DFT results

crystal, system, theory, remark, result
O interstitial near the amorphous Al2O3/monolayer MoS2 interface, "2.1 Å into amorphous Al2O3 from interface 1, bonded to 1 Al + 1 O at charge +2 and to 2 Al + 1 H at charge -2", HSE06+D3(BJ), one site in one model; a metastable level; the defect moves or rebonds away from this site; this method missed its lab check, "(0/-1) charge transition level above the VBM of monolayer MoS2 1.75 eV; trap depth ε(0/-1) below the monolayer MoS2 CBM 0.37 eV; defect level (0/-1) above E_V of a-Al2O3 2.38 eV; E_C − E_t (0/-1, a-Al2O3) 3.06 eV; (-1/-2) charge transition level above the VBM of monolayer MoS2 0.56 eV; trap depth ε(-1/-2) below the monolayer MoS2 CBM 1.56 eV"
an S vacancy with added 2 H near the interface of amorphous SiO2 on monolayer MoS2, 1.5 Å into the monolayer MoS2 from interface 1, HSE06+D3(BJ), one site in one model; this method missed its lab check, (+2/+1) charge transition level above the VBM of monolayer MoS2 0.38 eV; (+1/0) charge transition level above the VBM of monolayer MoS2 0.74 eV; (0/-1) charge transition level above the VBM of monolayer MoS2 1.43 eV